First-principles data

At the r²SCAN on HSE06 geometries level, Ag_Si in diamond cubic silicon (charge -1, spin 1, about C3v symmetry, nucleus: Si with 4 Si at 2.35 to 2.36 Å, 6.02 Å from the atom with the most spin, mean of 3 alike) (remark: the ground state is unsure; the isotropic part lacks core polarization) shows a ²⁹Si Fermi contact term of -8.80 MHz and an A_dip(²⁹Si) (A∥ = A_iso + 2A_dip) of -1.45 MHz.